Simulation summary

Calculations on an isolated sheet of PtNb$_{2}$Te$_{6}$ (space group #12) (2 monolayers) with vdW-DF-C09 yield a D(E) averaged from about 0.2 eV below to about 0.2 eV above E$_{F}$ of 0.265 states/eV per atom. Calculations on Zn$_{2}$AlIn$_{2}$MnS$_{8}$ (space group #12) with BLYP (remark: doubtful: it includes the strain energy of another functional's geometry) yield a mixing enthalpy with respect to R$\bar{3}$m Zn$_{2}$In$_{3}$MnS$_{8}$ and R$\bar{3}$m Zn$_{2}$Al$_{3}$MnS$_{8}$ of 13.23 meV/atom. With r2SCAN, we obtain for a Zn substitutional on Mg in Mg$_{2}$PdBi (space group #123) (1 of 16 replaced) an a-axis length of 3.289 Å, a cell length c of 7.750 Å, a ⟨d⟩ from the doped site to its 5 NNs of 2.629 Å and a change in cell volume per atom of -0.501 %. With r2SCAN+D3(BJ), we obtain for an isolated sheet of ordered GaSe$_{0.5}$S$_{0.5}$ (space group #10) (1 ML) an EA of 3.62 eV. Calculations on a neutral Ti vacancy (14-fold site) in Ti2Al (space group P63/mmc) (36-atom cell) with r2SCAN yield a D(E) averaged from about 0.4 eV below to about 0.4 eV above E$_{F}$ of 0.935 states/eV per atom. With SevenNet-l3i5 (machine-learned potential), we obtain for La$_{2}$Rh$_{2}$Ga (space group #64) (remark: doubtful: it relaxed to a cell whose proportions differ from the given one's by over 8%) a mean atomic volume of 22.2 Å³ per atom. With r2SCAN, we obtain for CaZnPtGe$_{2}$(100) (space group #119) (4.2-Å-thick slab) (remark: doubtful) a D(E) averaged from about 0.2 eV below to about 0.2 eV above E$_{F}$ of 0.353 states/eV per atom. Calculations on NiIn$_{3}$(100) (space group #136) (16.9-Å-thick slab) with vdW-DF-cx yield a calculated VBM–CBM gap of 0.00 eV. Calculations on ordered Mg$_{0.2}$Cd$_{0.4}$Hg$_{0.4}$Te(11$\bar{2}$0) (space group #160) (9.2-Å-thick slab) with LDA yield a VBM depth below vacuum of 5.34 eV. With r2SCAN, we obtain for Ta substituting for Ba in cubic BaFeO3 (space group Pm-3m) (1 in 8) (remark: doubtful) a net spin magnetic moment per cell of 34 μB. With r2SCAN, we obtain for ZrTa$_{2}$SiC$_{4}$(11$\bar{2}$0) (space group #156) (5.0-Å-thick slab) (remark: doubtful: it includes the strain energy of another functional's geometry) a surface energy per unit area of 1.83 J/m^2. Calculations on the (100) surface of Cu2AlBS4 (space group I-4) (10.1 Å film) with LDA yield a VBM depth below vacuum of 5.76 eV. Calculations on P substituting for Ge in LaYGeSe (space group R3m) (1 in 7) with r2SCAN+SOC yield a D(E) averaged from about 0.4 eV below to about 0.4 eV above E$_{F}$ of 0.178 states/eV per atom. With HSE06, we obtain for a Ni substitutional on Ag (site 3 of 4) in Ag$_{2}$Cu$_{3}$In (space group #156) (1 of 16 replaced) a D(E) averaged from about 0.4 eV below to about 0.4 eV above E$_{F}$ of 0.259 states/eV per atom. With r2SCAN, we obtain for neutral H in an interstitial position in In$_{2}$AlN$_{2}$As (space group #156) (24-atom supercell) a largest displacement magnitude among host-lattice atoms of 0.615 Å. Calculations on ordered Sc$_{2}$Hf$_{2.5}$Zr$_{0.5}$Co$_{2}$ (space group #1) with PET-OMat-S (machine-learned potential) yield a polycrystalline shear modulus in the Voigt-Reuss-Hill approximation of 33.49 GPa, a Hill Young's modulus E$_{H}$ of 89.42 GPa, a highest Γ-point phonon frequency of the simulation cell of 199.5 cm-1, a mixing enthalpy with respect to C2/m Sc$_{2}$Zr$_{3}$Co$_{2}$ and C2/m Sc$_{2}$Hf$_{3}$Co$_{2}$ of 1.582 meV/atom, a VRH Poisson's ratio of 0.335 and an aggregate compressional wave velocity V$_{P}$ of 3.964 km s⁻¹.